Computed values

Compound; Space group; Method; Shear modulus (Hill average) [GPa]; Young's modulus (Hill average) [GPa]; Poisson's ratio (Hill average); Longitudinal speed of sound in a polycrystal [km/s]; Transverse speed of sound in a polycrystal [km/s]; Elastic Debye temperature [K]
orthorhombic potassium silver copper bromide KAgCu2Br4; I222; PET-OMat-S (machine-learned potential); 4.28; 11.25; 0.314; 1.981; 1.031; 109.8